DFT results

formula; space group; case; method; remark; result
OH-terminated amorphous Ta₂O₅ (4.7 OH nm⁻²); -; bis(ethylbenzene)molybdenum adsorbed, cell footprint 1.27 nm²; r²SCAN+rVV10; "crowded by its periodic images; one patch of a glass that a learned potential made; the slab has a lower form"; "μ_cell(after adsorption) − μ_cell(before adsorption), positive for the positive end outward 0.15 e Å; shift in the adsorption energy due to zero-point vibrations 0.06 eV; harmonic adsorption entropy at 250 °C and 1 bar -202 J/(mol K)"
hexagonal rhenium diboride; P6₃/mmc; J ⟂ [11̄00] within the (112̄0) surface plane, single crystal, Fuchs-Sondheimer-type diffuse surfaces with p = 0; r²SCAN + a Boltzmann size-effect model; "not checked against measurements; its bulk resistivity comes from a calculation that missed its lab check"; "square-wire resistivity at 295 K and 5 nm linewidth 7.31 micro-ohm cm; square-wire resistivity at 295 K and 10 nm linewidth 5.08 micro-ohm cm; square-wire resistivity at 295 K and 20 nm linewidth 3.94 micro-ohm cm"
the transition state of the gas-phase reaction HfI4 + SiH(NH2)3 → HfHI3 + SiI(NH2)3; -; "singlet path; second reactant: a molecular model of a hydride on nitride; surface modeled: silicon nitride"; ωB97X-D3(BJ); another of the model's groups binds in the highest saddle, which may lie too low; "length of the forming Si–I bond 2.48 angstrom; Mayer bond order of the developing silicon–iodine bond 0.94"
InGaZnO₄ in a low-density amorphous state at 5.53 g/cm³; -; "O atom (bonded to 1 In, 1 Ga and 1 Zn; 2.78 Å from the defect) at interstitial H (charge -1; as H on metal; nearest metals Zn at 1.6 Å, Zn at 1.7 Å, Zn at 2.5 Å, Zn at 2.9 Å and Zn at 3.1 Å)"; r²SCAN; "such values missed their lab check; a learned potential made the glass; usually not the lowest form at this charge; includes a lasting rearrangement of the glass"; "C_Q(¹⁷O) 4.61 MHz; quadrupole asymmetry parameter η 0.44"
aqueous-phase [Sr(SO₄)(H₂O)₇]; -; "capped square antiprismatic, singlet, ligand bound by 2 sulfuryl O; ligand, in any protonation state: sulfate"; B3LYP-D4/C-PCM with 12 explicit outer waters; -; "mean bond length from Sr to the ligand's sulfuryl O 2.681 Å; average Sr–OH₂ bond length 2.711 angstrom; nHB donated to outer-shell waters 8; nHB accepted from outer-shell waters 10"
H2O adsorbed on GaN(0001), with OH on three in four of the top Ga atoms and H2O on the rest; -; coverage 0.95 per nm², intact; r²SCAN+rVV10; "the slab has an unscreened polarization field; the surface is metastable, as it has a lower form; a bond of the surface opens"; "surface deformation energy 0.85 eV; E(adsorbate in adsorbed geometry) − E(relaxed free adsorbate) 0.06 eV; adsorbate-surface interaction energy E_int at the adsorbed geometry -1.73 eV; Ec^nl contribution to E_ads -0.11 eV; ΔZPE_ads 0.14 eV; highest harmonic vibrational frequency of the adsorbate 3300 cm-1"
CoBr₂⁺ + Cl + 2e⁻ channel in electron ionization of gaseous CoClBr₂; -; -; ωB97M-V//ωB97X-D3(BJ); "not checked against measurements; a ground state's spin is unsure"; thermodynamic threshold energy at 0 K 12.10 eV
*SiHCl₂ → *SiHCl + *Cl over Rh(111); -; -; r²SCAN+rVV10//rev-vdW-DF2; "the same calculation in rev-vdW-DF2 missed its lab check; the slab's lower magnetic state isn't used"; forward activation barrier from the adsorbed reactant 0.03 eV
CoH(PF₂) on Al/Co-terminated CoAl(110); -; -; rev-vdW-DF2; some starts fell apart, so it may be short-lived; "q_ads (Bader) -1.19 e; ΔΦ (after minus before adsorption) at one adsorbate per 0.91 nm² 0.32 eV; highest harmonic wavenumber of the adsorbate 1338 cm-1"
the reaction RuCl(CO)* → Ru(CO)* + Cl* on Al-terminated RuAl(100); -; -; rev-vdW-DF2; -; "breaking Ru-Cl bond distance at the TS 3.18 angstrom; modulus of the imaginary harmonic frequency of the transition structure on a rigid slab 78 cm-1; net charge on the adsorbate at the saddle point (Bader partitioning) -2.52 e; ZPE correction to the forward barrier -0.01 eV"
gas-phase reaction SnH3(NH2) → SnH3 + NH2; -; -; a collision-limit estimate on ωB97M-V//PBE0-D3(BJ); not checked against measurements; "upper-limit estimate of log10(k∞ / s⁻¹) at T = 200 °C -16.5; upper-limit estimate of log10(k∞ / s⁻¹) at T = 300 °C -10.6; upper-limit estimate of log10(k∞ / s⁻¹) at T = 400 °C -6.5"
electron-induced cleavage of a free RuH₂(CO)₃ molecule into neutral RuH₂(CO)₂, the CO⁺ fragment ion and 2 outgoing electrons; -; -; B2GP-PLYP-D3(BJ)//ωB97X-D3(BJ); not checked against measurements; thermodynamic threshold energy at 0 K 15.73 eV
decomposition of adsorbed SiI₂OC(CH₃)(CHC(CH₃)(O)) to adsorbed acetylacetonate and adsorbed SiI₂ on the ruthenium/silicon-terminated (110) face of RuSi in the CsCl structure; -; acac: acetylacetonate; rev-vdW-DF2; -; "breaking O-Si bond distance at the TS 3.04 angstrom; modulus of the imaginary harmonic frequency of the transition structure on a rigid slab 16 cm-1; net charge on the adsorbate at the saddle point (Bader partitioning) -1.32 e; ZPE correction to the forward barrier -0.03 eV"
OH-terminated amorphous HfO₂ (6.7 OH nm⁻²); -; "reaction O-[C6H11]* + Ru(EtCp)2 → O-Ru(EtCp)* + [C6H11]EtCp (Ru(EtCp)2 = bis(ethylcyclopentadienyl)ruthenium) at a full inhibitor layer of 3-hexyne (bound by hexyne + H* → C6H11*; 2.5 per nm²), less one molecule per cell,, cell footprint 1.19 nm²"; rev-vdW-DF2//r²SCAN+rVV10; "not checked against measurements; crowded by its periodic images; one patch of a glass that a learned potential made"; ETS − EIS, with the adsorbed state as initial state (IS) 3.29 eV
Cu(111) with adsorbed CC(O)O; -; -; RPBE//rev-vdW-DF2; the same calculation in rev-vdW-DF2 missed its lab check; ΔEf (vs. CH₄(g), H₂O(g), H₂(g)) 6.22 eV
bare Mo(110); -; O atom (bonded to C, and to Mo of the surface) of intact adsorbed benzaldehyde, coverage 0.89 per nm²; RPBE ΔSCF on r²SCAN+rVV10 geometries; not checked against measurements; core-level O 1s binding-energy shift (relative to O bonded to C in gaseous benzaldehyde, after adding the adsorbate-free surface's work function) -1.92 eV
clean W(110); -; "reaction MoCl5 → MoCl4* + Cl* at a full inhibitor layer of C6H6 (bound by C6H6 → C6H5* + ½ H2; 2.7 per nm²), less one molecule per cell,, cell footprint 1.48 nm²"; rev-vdW-DF2//r²SCAN+rVV10; "not checked against measurements; from a constrained structure, not a true saddle; its electronic state is in doubt"; ETS − EIS, with the adsorbed state as initial state (IS) 0.28 eV
gas-phase reaction B(NH2)(NMe2)2 → B(NMe2)2 + NH2; -; -; ωB97M(2)//PBE0-D3(BJ); not checked against measurements; BDE_298 518.9 kJ/mol
diamond cubic silicon; -; gold–hydrogen complex (Au_Si–Hᵢ), charge +1, spin 1/2, about C1 symmetry, nucleus: Si with 4 Si at 2.34 to 2.36 Å, 6.05 Å from the atom with the most spin; HSE06; -; "net unpaired spin inside the atomic Voronoi polyhedron 0.037 electrons; atomic s spin population ρs (PAW sphere) 0.002 electrons; PAW-sphere p spin population of the atom 0.014 electrons; integrated d spin density inside the atomic PAW sphere 0.002 electrons"
gaseous GaMe2(OH)⁺; -; doublet, cation of: hydroxodimethylgallium; ωB97X-D3(BJ); -; "Hirshfeld charge q(Ga) 0.76 e; least positive partial charge on a single methyl ligand from Hirshfeld population analysis 0.09 e; most positive Hirshfeld ligand charge q(CH3) 0.29 e; total Hirshfeld charge on the hydroxido ligand -0.13 e; Hirshfeld spin on Ga 0.15; minimum Hirshfeld spin population on a single methyl ligand 0.12"
OH-terminated amorphous Al₂O₃ (7.2 OH nm⁻²); -; reaction TiCl4 → TiCl3* + Cl*, surface cell area 1.11 nm², p = 10 Pa; transition-state theory on optB88-vdW//r²SCAN+rVV10; "r2SCAN+rVV10 missed its lab check on sticking probabilities; an unconfirmed saddle; one patch of a glass that a learned potential made; other bonds change too; the saddle may be that of another motion; the slab has a lower form; with estimated vibrations"; common logarithm of the forward reaction rate coefficient (per second, from the adsorbed state) at 250 °C 8.5
V_O defect in a stack of a-Ta₂O₅ sandwiched between TiN(001) electrodes, with added O at an areal density of 5.2 nm⁻²; -; 1.9 Å from the terminating plane of the electrode at interface 2, local bonding 1 Ta + 1 Ti, density per area 8.6×10¹³ cm⁻²; r²SCAN; "one site in one model; only metastable here; only its sign was checked against measurements"; change in electron barrier height, ΔΦB,n (positive = higher EWF) -0.23 eV
gaseous Fe(CO)(NO); -; name: carbonyl(nitrosyl)iron; r²SCAN-D4//ωB97X-D3(BJ); not checked against measurements; "vertical ionization energy 7.75 eV; EA_v 1.01 eV; AEA 1.05 eV; negative-ion vertical detachment energy 1.69 eV"
α-cristobalite SiO2(101) with 4.9 single silanols per nm²; -; "band of the bend of OH bonded to Si (the lower in wavenumber of 2 such; one mode per cell) at the reacting site before the step O-H* + SiPh(OMe)3 → O-SiPh(OMe)2* + MeOH, 1.6 nm² cell"; PBEsol; such values missed their lab check in r2SCAN+rVV10; ω_harm 922 cm-1